Computed values

Cl₆KNaTh (space group P-31c, #163) by r2SCAN+rVV10 → mean K Bader volume 21.8 Å³, mean Na Bader volume 9.1 Å³, mean Th Bader volume 20.1 Å³, mean Cl Bader volume 37.3 Å³
Ba3Pb2PaO9 (space group P-3m1) by r²SCAN → mean Ba Bader volume 24.9 Å³, mean Pb Bader volume 14.4 Å³, mean Pa Bader volume 15.1 Å³, mean O Bader volume 15.0 Å³
CuIn₄IrSc₂ (space group Amm2, #38) by r²SCAN → mean Sc Bader volume 12.8 Å³, mean Ir Bader volume 26.2 Å³, mean Cu Bader volume 18.2 Å³, mean In Bader volume 22.4 Å³
Co₃La₁₄Pt₆ (space group P3m1, #156) by r²SCAN → mean La Bader volume 25.4 Å³, mean Co Bader volume 26.1 Å³, mean Pt Bader volume 34.1 Å³
CoGe₂Zr₆ (space group P-62m, #189) by r²SCAN → mean Zr Bader volume 17.3 Å³, mean Co Bader volume 21.4 Å³, mean Ge Bader volume 25.4 Å³
Ba₈Mn₈O₂₃ (space group Amm2, #38) by r2SCAN+U → mean Ba Bader volume 22.7 Å³, mean Mn Bader volume 7.3 Å³, mean O Bader volume 12.8 Å³
Al₅CuPd₆ (space group Immm, #71) by r²SCAN → mean Pd Bader volume 20.7 Å³, mean Cu Bader volume 11.7 Å³, mean Al Bader volume 6.5 Å³
AgCuSiTe₄Zn (space group I-4, #82) by r2SCAN+rVV10 → mean Ag Bader volume 24.1 Å³, mean Cu Bader volume 16.8 Å³, mean Zn Bader volume 17.5 Å³, mean Si Bader volume 17.2 Å³, mean Te Bader volume 36.6 Å³
C₁₈H₂₀CuN₂O₄ (space group P-1, #2) by r2SCAN+rVV10 → mean N Bader volume 11.3 Å³, mean H Bader volume 5.9 Å³, mean Cu Bader volume 11.1 Å³, mean C Bader volume 9.5 Å³, mean O Bader volume 14.6 Å³
NaBaIrF6 (space group P312) by r²SCAN → mean Na Bader volume 7.9 Å³, mean Ba Bader volume 26.6 Å³, mean Ir Bader volume 14.2 Å³, mean F Bader volume 16.5 Å³
spinel trinickel tetrasulfide by r²SCAN → mean Ni Bader volume 10.3 Å³, mean S Bader volume 18.4 Å³
CaGe₂RhRu (space group I-4m2, #119) by r²SCAN → mean Ca Bader volume 13.5 Å³, mean Ru Bader volume 19.9 Å³, mean Rh Bader volume 19.9 Å³, mean Ge Bader volume 18.2 Å³